{"formula": "Si(110), with one H on each top Si atom", "case": "N atom (in F2HN, which has no bond to the surface; bonded to H and 2 F; donating an H bond to F) of reacted NF3 (split into F2HN (with H from the slab, with no bond to the surface) and F (on Si)), coverage 0.80 per nm²", "xc": "r2SCAN ΔSCF on r2SCAN+rVV10 geometries", "remark": "not checked against measurements; other products may be lower", "N 1s initial-state shift vs. N bound to 3 F in NF3(g) [eV]": -3.47}
{"formula": "TiN(111) slab capped by a complete layer of NH in place of the next N plane", "case": "surface N atom (bonded to H, and to C of the adsorbate; accepting 2 H bonds from N; 2.0 Å above the adsorbate-free surface's top heavy atom) beside reacted CO2 (turned into CHNO2 (with NH from the slab, on Ti)), coverage 1.08 per nm²", "xc": "r2SCAN ΔSCF on r2SCAN+rVV10 geometries", "remark": "its lab check passed, but had no case like this; an idealized termination; other products may be lower", "N 1s CLS in the initial-state approximation, relative to the substrate peak [eV]": -1.51}
{"formula": "hydroxyl-terminated hexagonal La2O3(0001) with a surface OH density of 10.0 nm⁻²", "case": "N atom (in C6H19N3OTa; bonded to 2 C and Ta; accepting an H bond from O; one of 2 alike) of the adsorbed product of the step O-Ta(NMe2)4* + H2O → O-Ta(NMe2)3(OH)* + HNMe2 (earlier: Ta(NMe2)5 binds at O-H and loses NMe2 as HNMe2), coverage 0.83 per nm²", "xc": "r2SCAN ΔSCF on r2SCAN+rVV10 geometries", "remark": "not checked against measurements; one of several forms of this termination; the surface is metastable, as it has a lower form; the product may have lower forms", "initial-state effect on the N 1s CLBE shift, referenced to N bonded to 2 C and Ta in Ta(NMe2)5 vapor, mean over 5 such atoms [eV]": -0.76}
{"formula": "(0001) surface of β-Si3N4 with NH2 and NH coverages of 6.0 and 6.0 nm⁻²", "case": "surface N atom (bonded to H and Si, and to V of the adsorbate; donating an H bond to N; level with the adsorbate-free surface's top heavy atom) beside the adsorbed product of the step N-H* + VOCl3 → N-VOCl2* + HCl, coverage 0.67 per nm²", "xc": "r2SCAN ΔSCF on r2SCAN+rVV10 geometries", "remark": "its lab check passed, but had no case like this; the product may have lower forms", "N 1s CLS in the initial-state approximation, relative to the substrate peak [eV]": 1.52}